Simulation summary

When Ir₁₆CoHf₁₅La₈ in P4̄m2 is calculated with r2SCAN, the density is 12.97 g/cm³, the energy above competing phases is 39 meV/atom, the cohesive energy is 6.99 eV/atom and the states at Fermi level is 0.87 per eV per atom.
When TaAlCa₂O₆ in P2₁/c is calculated with r2SCAN, the density is 5.77 g/cm³, the energy above competing phases is -30 meV/atom and the cohesive energy is 6.63 eV/atom.
When MgCN2 in R-3m is calculated with r2SCAN, the density is 2.47 g/cm³, the energy above competing phases is -317 meV/atom and the cohesive energy is 5.48 eV/atom.
We ran r2SCAN on PdNiCa₃ in P2₁/m and found that its density is 3.81 g/cm³, its energy above competing phases is 36 meV/atom, its cohesive energy is 3.34 eV/atom and its states at Fermi level is 0.50 per eV per atom.
We ran r²SCAN+rVV10 on SnNiNdH in Pnma and found that its density is 8.13 g/cm³, its energy above competing phases is -30 meV/atom and its states at Fermi level is 0.41 per eV per atom.
When NbRuSr₂O₆ in I4/m is calculated with r2SCAN, the density is 6.15 g/cm³, the energy above competing phases is 7 meV/atom, the cohesive energy is 6.03 eV/atom and the states at Fermi level is 0.27 per eV per atom.
We ran r2SCAN on MgCa₃O₄ in Pm3̄m and found that its density is 3.37 g/cm³, its energy above competing phases is 113 meV/atom and its cohesive energy is 5.46 eV/atom.
When Tl₅Ho₃ in Cmcm is calculated with r2SCAN, the density is 12.05 g/cm³, the energy above competing phases is -10 meV/atom and the states at Fermi level is 0.48 per eV per atom.
We ran r2SCAN on LaCu5In in Pnnm and found that its density is 8.41 g/cm³, its energy above competing phases is -16 meV/atom, its cohesive energy is 3.92 eV/atom and its states at Fermi level is 0.48 per eV per atom.
When Mo₂V₃B₆ in Cmmm is calculated with r2SCAN, the density is 6.76 g/cm³, the energy above competing phases is 19 meV/atom, the cohesive energy is 6.41 eV/atom and the states at Fermi level is 0.50 per eV per atom.
We ran r2SCAN on Co₄Fe₃Si in R3̄m and found that its density is 7.98 g/cm³, its energy above competing phases is 12 meV/atom, its cohesive energy is 5.00 eV/atom and its states at Fermi level is 0.25 per eV per atom.
When magnesium nitride chloride in R3̄m is calculated with r²SCAN+rVV10, the density is 2.95 g/cm³, the energy above competing phases is -9 meV/atom and the cohesive energy is 3.88 eV/atom.
We ran r²SCAN+rVV10 on Si2Te in Pmmn and found that its density is 4.05 g/cm³, its energy above competing phases is 129 meV/atom, its cohesive energy is 3.97 eV/atom and its states at Fermi level is 0.12 per eV per atom.
When Ba7LuW8O32 in I-4 is calculated with B3LYP, the density is 6.48 g/cm³ and the energy above competing phases is 64 meV/atom.
We ran r2SCAN on rock-salt vanadium(IV) carbide in Fm3̄m and found that its density is 5.87 g/cm³, its energy above competing phases is 72 meV/atom, its cohesive energy is 6.68 eV/atom and its states at Fermi level is 0.54 per eV per atom. In experiments on VC (Fm-3m), the density is 5.8 g/cm³ (given as specific gravity) and the cohesive energy is 7.315 eV per atom (NaCl type).
When CdHgTeSe in Cc is calculated with r²SCAN+rVV10, the density is 6.84 g/cm³, the energy above competing phases is 46 meV/atom and the cohesive energy is 2.22 eV/atom.
When Pd₄SiAs in Pnma is calculated with r2SCAN, the density is 9.83 g/cm³, the energy above competing phases is -6 meV/atom, the cohesive energy is 4.55 eV/atom and the states at Fermi level is 0.36 per eV per atom.
We ran r2SCAN on Zn₃TeS₂ in Cc and found that its density is 4.81 g/cm³, its energy above competing phases is 42 meV/atom and its cohesive energy is 2.89 eV/atom.
When In31AsN32 in Pm-3m is calculated with r2SCAN, the density is 8.41 g/cm³, the energy above competing phases is 209 meV/atom and the cohesive energy is 3.50 eV/atom.
We ran r2SCAN on Y7InV8O32 in I-4 and found that its density is 4.90 g/cm³, its energy above competing phases is 29 meV/atom and its cohesive energy is 6.46 eV/atom.
When W₂Cs₃N₅ in I4₁ is calculated with r2SCAN, the density is 5.98 g/cm³, the energy above competing phases is 27 meV/atom and the cohesive energy is 4.83 eV/atom.
We ran r2SCAN on Ruddlesden-Popper MnSr₂O₄ and found that its density is 5.47 g/cm³, its energy above competing phases is -5 meV/atom and its cohesive energy is 5.37 eV/atom.
When Ga₃Se₄ in R3̄m is calculated with r²SCAN+rVV10, the density is 5.83 g/cm³, the energy above competing phases is 145 meV/atom, the cohesive energy is 3.39 eV/atom and the states at Fermi level is 0.16 per eV per atom.
When Ti₇Nb₈C₁₆Bi in P1̄ is calculated with PBEsol, the density is 7.06 g/cm³, the energy above competing phases is 216 meV/atom and the states at Fermi level is 0.32 per eV per atom.
We ran r²SCAN+rVV10 on Bi₄Sc₅Te in I4/m and found that its density is 7.46 g/cm³, its energy above competing phases is 8 meV/atom, its cohesive energy is 4.34 eV/atom and its states at Fermi level is 0.29 per eV per atom.
We ran LDA on WScSi in P6̄2m and found that its density is 8.91 g/cm³, its energy above competing phases is 173 meV/atom and its states at Fermi level is 0.79 per eV per atom.
We ran r2SCAN on Ni₂ZrB₂ in I4/mmm and found that its density is 7.43 g/cm³, its energy above competing phases is 28 meV/atom, its cohesive energy is 6.12 eV/atom and its states at Fermi level is 0.55 per eV per atom.
When Ni₁₀SnGeO₂₀B₄ in P2₁/m is calculated with r²SCAN+U, the density is 5.55 g/cm³ and the energy above competing phases is 2 meV/atom.
When TiSc in Pbcm is calculated with r²SCAN+rVV10, the density is 3.62 g/cm³, the energy above competing phases is 51 meV/atom, the cohesive energy is 4.51 eV/atom and the states at Fermi level is 0.30 per eV per atom.
When Hf4CoBi2 in I4/mcm is calculated with r2SCAN, the density is 12.64 g/cm³, the energy above competing phases is -34 meV/atom, the cohesive energy is 5.29 eV/atom and the states at Fermi level is 0.42 per eV per atom.
When orthorhombic silicon diarsenide in Pbam is calculated with vdW-DF-cx, the density is 4.40 g/cm³ and the energy above competing phases is -15 meV/atom. Experiment gives it a density of 4.3 g/cm³.
When BiSc2O2 in I4/mmm is calculated with r²SCAN+rVV10, the density is 6.50 g/cm³, the energy above competing phases is 14 meV/atom, the cohesive energy is 6.16 eV/atom and the states at Fermi level is 0.11 per eV per atom.